r²SCAN predicts that tetragonal Al4CoFe2 in I4/mmm, no. 139 has a heat of formation of -0.2 eV/atom.
r²SCAN gives tetragonal Co3MoTi4 in P4/mmm, no. 123 a heat of formation of -0.3 eV/atom.
r²SCAN predicts that hexagonal OsTi16C8As7 in P-6m2, no. 187 has a heat of formation of -0.9 eV/atom.
HSE06+D3 gives Sr(OH)2 in Pnma a heat of formation of -2.0 eV/atom. In the lab, it shows a formation enthalpy of -959.4 kJ/mol (298 K).
r²SCAN+rVV10 gives DyScSb in P4/nmm a heat of formation of -1.0 eV/atom.
r²SCAN predicts that cubic Mo15Nb in Pm-3m, no. 221 (spin-unpolarized) has a heat of formation of 0.0 eV/atom.
r²SCAN+rVV10 predicts that OsPdSb6 in C2/m has a heat of formation of -0.2 eV/atom.
r²SCAN gives RuCuAl2 in P4/mmm a heat of formation of -0.6 eV/atom.
r²SCAN predicts that orthorhombic Zn2Fe in Cmcm, no. 63 has a heat of formation of 0.0 eV/atom.
r²SCAN gives Ce2AuO2 in I4/mmm a heat of formation of -2.7 eV/atom.
r²SCAN+U predicts that majindeite (Mo3Mg2O8) has a heat of formation of -2.3 eV/atom.
r²SCAN+U gives CaMgP2O7 in P-1 a heat of formation of -3.0 eV/atom.